Calculated properties

formula, space group, case, method, remark, result
KLiO2, P63/mmc, -, DFT-r2SCAN, -, V/N 13 Å^3/atom
CsAlO2, I-42d, on the lattice of RbAlO2, DFT-r2SCAN, -, calculated band-gap energy 5.8 eV
Ba3RaPd2O6, C2, -, DFT-HSE06, doubtful, hole conductivity effective mass (directional harmonic mean) 1.649 m_e
GdPd2In, Immm, -, HISS, -, calculated band-gap energy 0.0 eV